Computed values

CaNiC2 (Amm2); HSE06 (remark: doubtful); computed smallest direct gap 0.979 eV
zinc nitride ZnN6 (P21/c), +1.5% uniaxial strain along [010], other dimensions held; PET-OMAD-S+D3(BJ) (machine-learned potential); lowest optical phonon at the zone centre (negative if imaginary) 28.68 cm⁻¹
Cd4S3Te (Cm); rSCAN (remark: doubtful: it includes the strain energy of another functional's geometry); formation energy -0.70 eV per atom
Fe5Ni intermetallic (P4/mmm), +3% uniaxial strain along [001], other dimensions held; PET-OMat-S (machine-learned potential) (remark: not the ground state; without LO-TO splitting); highest zone-center phonon frequency 278 cm⁻¹